DFT results

According to r2SCAN+rVV10, rock-salt germanium monosulfide has a formation energy from the elements of -0.23 eV per atom. In the lab, GeS (orthorhombic, Pnma) shows a formation enthalpy of -69 kJ/mol. At the GGA-PBEsol level, Y5Sc3Bi6As2 (R-3m) shows a formation energy from the elements of -0.95 eV per atom. At the PET-OMat-S (machine-learned potential) level, orthorhombic Al4CoCe (#63) shows a formation energy from the elements of -0.49 eV per atom. According to MS-PBEl, rhombohedral Li6Pd (#166) (remark: doubtful: it includes the strain energy of another functional's geometry) has a formation energy from the elements of -0.15 eV per atom.